First-principles data

* CaHfN2 in R-3m: HSE net magnetization 0.0 μB per atom
* Zr2H3 in Ia-3d, #230: GGA-PBEsol net magnetization 0.0 μB per atom
* LaIrI in P-3m1, #164: r2SCAN+rVV10 net magnetization 0.0 μB per atom
* La2SnS5 in Pbam, #55: r2SCAN+rVV10 net magnetization 0.0 μB per atom